Computed values

MgSrBaSbAs [Cmc2_1] by r2SCAN+rVV10 → average Bader volume per Ba atom 29.2 Å3, average Bader volume per Sr atom 22.6 Å3, average Bader volume per Mg atom 8.0 Å3, average Bader volume per Sb atom 60.7 Å3, average Bader volume per As atom 45.4 Å3
HfCe2Se5 [Pnma] by r2SCAN → effective DOS N_v (T = 300 K) 3.1e+20 cm^-3, energy separation to the next valence band of the same spin 0.00 eV, energy separation between the spin-up and spin-down valence-band maxima 0.37 eV